Formula  Space group  System  Method  Remark  Result
Fe<sub>2</sub>PtAl<sub>3</sub>  P4/mmm, no. 123  -  DFT-LDA  -  density of states within about 0.4 eV of the Fermi level 0.783 states/eV per atom; spin polarisation near the Fermi level -14.03 %; largest spin moment on one atom 0.168 μB
SnMoTe<sub>4</sub>  P-6m2, no. 187  neutral H interstitial defect, 24-atom supercell  HSE  -  density of states within about 0.4 eV of the Fermi level 0.297 states/eV per atom
Ti<sub>2</sub>FeIr<sub>2</sub>CuAl<sub>2</sub>  P-4m2, no. 115  Au-for-Cu substitution, 1 out of 4  GGA-PBEsol  -  density of states within about 0.4 eV of the Fermi level 0.528 states/eV per atom; spin polarisation near the Fermi level 25.79 %; net spin moment of the cell 1.495 μB; largest spin moment on one atom 0.530 μB
Ir<sub>2</sub>ZnGa  Fm-3m, no. 225  In-for-Ga substitution, 1 out of 8  optB88-vdW  -  density of states within about 0.4 eV of the Fermi level 0.307 states/eV per atom
ordered Sr<sub>1.5</sub>Ca<sub>0.5</sub>Zn  P4/mmm, no. 123  neutral Sr vacancy (14-fold site), 24-atom supercell  EV93  -  density of states within about 0.4 eV of the Fermi level 0.944 states/eV per atom
CaY<sub>3</sub>Si<sub>8</sub>  P-4m2, no. 115  neutral Y vacancy (site 2 of 2), 48-atom supercell  GGA-PBEsol  -  density of states within about 0.4 eV of the Fermi level 0.387 states/eV per atom
V<sub>7</sub>Ru  Im-3m, no. 229  -  r²SCAN  -  density of states within about 0.4 eV of the Fermi level 1.265 states/eV per atom
PtNiPb2O6  R3  V substituting for Pb (site 2 of 2), 1 in 6  PBEsol+U  not the ground state  density of states within about 0.4 eV of the Fermi level 0.256 states/eV per atom; spin polarisation near the Fermi level -4.30 %; net spin moment of the cell 5.282 μB; largest spin moment on one atom 1.725 μB
ZrWMo<sub>2</sub>S<sub>8</sub>  P3m1, no. 156  neutral S vacancy (site 8 of 8), 36-atom supercell  r2SCAN+SOC  -  density of states within about 0.4 eV of the Fermi level 0.189 states/eV per atom
MgZr<sub>2</sub>Pd<sub>9</sub>  P4/mmm, no. 123  neutral Zr-on-Pd antisite (site 3 of 4), 24-atom supercell  GGA-PBEsol  -  density of states within about 0.4 eV of the Fermi level 0.450 states/eV per atom
Ta<sub>2</sub>RhC  R-3m, no. 166  vanadium-for-Ta substitution, 1 out of 14  HSE  -  density of states within about 0.4 eV of the Fermi level 0.396 states/eV per atom
Y<sub>6</sub>GaAs<sub>2</sub>Se<sub>3</sub>  C2/m, no. 12  neutral Y vacancy (next to 2 As, 1 Ga and 3 Se), 36-atom supercell  HSE  -  density of states within about 0.4 eV of the Fermi level 0.223 states/eV per atom
NpOSe  P4/nmm, no. 129  -  r²SCAN  doubtful  density of states within about 0.4 eV of the Fermi level 0.811 states/eV per atom; spin polarisation near the Fermi level 94.73 %
ordered PtS<sub>0.6</sub>Se<sub>1.2</sub>Te<sub>0.2</sub>  P3m1, no. 156  neutral Li interstitial defect, 45-atom supercell  HSE06+D3(BJ)  -  density of states within about 0.4 eV of the Fermi level 0.227 states/eV per atom
ordered CoGe<sub>0.625</sub>Si<sub>0.375</sub>  R3, no. 146  -  r2SCAN+rVV10  -  density of states within about 0.4 eV of the Fermi level 0.509 states/eV per atom
Ba6PdAu2Ag  R3  neutral Au vacancy (next to 1 Ag and 6 Ba), 30-atom cell  GGA-PBEsol  -  density of states within about 0.4 eV of the Fermi level 0.745 states/eV per atom